rock-salt strontium monotelluride (space group Fm-3m), (100) surface, top layer SrTe, then SrTe by r²SCAN+rVV10 -> surface energy 0.43 J/m^2
SrGeF6 (space group R-3), (01-12) surface, ending in F over 2 F by r²SCAN -> surface energy 0.33 J/m^2
C₁₀H₁₈Cu₂N₄O₁₀ (space group P-1), (01-1) surface, top layer H, then H, a half layer of H and N by r²SCAN+rVV10 -> surface energy 0.25 J/m^2
Sr₂Ca₂SbAsO (space group I4mm), (210) surface, top layer Sr₂Ca₂SbAsO, then Sr₂Ca₂SbAsO by r²SCAN+rVV10 -> surface energy 1.13 J/m^2
alpha-magnesium orthogermanate, (100) surface, top layer Mg, then 2 O by r²SCAN -> surface energy 1.15 J/m^2
TiNiCuIn (space group F-43m), (100) surface, top layer a half layer of NiCu, then TiIn by r²SCAN -> surface energy 2.09 J/m^2
HfRh₄Zn₂Si (space group P4/mmm), (001) surface, top layer a half layer of ZnSi, then 2 Rh by r²SCAN -> surface energy 2.07 J/m^2
zinc-blende AlAs (space group F-43m), (110) surface, ending in AlAs over AlAs by r²SCAN -> surface energy 0.86 J/m^2
BaRu₂Ge₂ (space group Fddd), (010) surface, top layer Ge, then BaRu₂ by r²SCAN -> surface energy 1.57 J/m^2
Mg₅Pd₆Si (space group Cmmm), (021) surface, top layer a half layer of Mg, then Pd by r²SCAN -> surface energy 1.39 J/m^2
SnGeF6 (space group Fm-3m), (100) surface, ending in F over SnGeF4 by r²SCAN -> surface energy 0.10 J/m^2
Rb₂Gd₄Cu₄S₉ (space group C2/m), (20-1) surface, top layer S, then S and Cu by r²SCAN -> surface energy 0.62 J/m^2
Y₂Mn₂B₂C (space group C2/m), (20-1) surface, top layer B, then Mn by r²SCAN -> surface energy 1.98 J/m^2
BT4 (space group Pmmn), (001) surface, top layer 2 O, then O by r²SCAN -> surface energy 0.62 J/m^2
Ni₇PtSi₈ (space group P-1), (-111) surface, top layer 2 Si, then NiPt by r²SCAN -> surface energy 1.69 J/m^2
Ba₃SiI₂ (space group Fddd), (001) surface, top layer a half layer of Ba, then I by r²SCAN+rVV10 -> surface energy 0.56 J/m^2
AuBe5-type HfNi₅, (100) surface, top layer a half layer of Ni, then 2 Ni by r²SCAN -> surface energy 2.41 J/m^2
BaIrO₂ (space group Cmcm), (110) surface, top layer Ba, then O by r²SCAN -> surface energy 0.60 J/m^2
YZrSb (space group I4/mmm), (110) surface, ending in half a plane of Zr over YSb by r²SCAN+rVV10 -> surface energy 1.41 J/m^2
CuAs₂ (space group P2₁/c), (001) surface, top layer CuAs, then As by r²SCAN -> surface energy 0.61 J/m^2
Y₃Co₂ (space group Pnnm), (100) surface, top layer Y, then Co by r²SCAN -> surface energy 0.97 J/m^2
BaAgInGe₂ (space group I-4m2), (001) surface, top layer a half layer of Ba, then Ge by r²SCAN -> surface energy 0.65 J/m^2
Ba₂GeSb₄S₁₀ (space group P4₂/mbc), (101) surface, top layer S, then a half layer of Ba, a half layer of S, a half layer of Ba, SbS, Sb and SbS by r²SCAN+rVV10 -> surface energy 0.47 J/m^2
BiGeTe₃ (space group P-31m), (0001) surface, top layer 3 Te, then Ge by r²SCAN+rVV10 -> surface energy 0.14 J/m^2
SrMnO(BO₃) (space group Pnma), (001) surface, top layer B, then 2 O by r²SCAN+U -> surface energy 0.90 J/m^2
NaCl-type gallium monotelluride, (110) surface, top layer a half layer of GaTe, then GaTe by r²SCAN -> surface energy 0.35 J/m^2
SrAu₂SiTe₄ (space group I222), (010) surface, top layer AuTe₂, then SrSi by r²SCAN+rVV10 -> surface energy 0.41 J/m^2
Sr₃Al₂Ge₄ (space group C2/m), (20-1) surface, top layer Sr, then Ge by r²SCAN -> surface energy 0.96 J/m^2
nickel monogermanide (space group P6₃/mmc), (10-10) surface, top layer Ge, then 2 Ni by r²SCAN -> surface energy 1.44 J/m^2
La₂OSe₂ (space group Pnma), (100) surface, top layer Se, then La by r²SCAN+rVV10 -> surface energy 0.59 J/m^2
K3Ag2F7 (space group Ccce), (001) surface, ending in 2 F over K3Ag2F3 by r²SCAN -> surface energy 0.29 J/m^2
Y₇Pt₂Se₂ (space group Imm2), (100) surface, top layer Y₇Pt₂Se₂, then Y₇Pt₂Se₂ by r²SCAN -> surface energy 1.22 J/m^2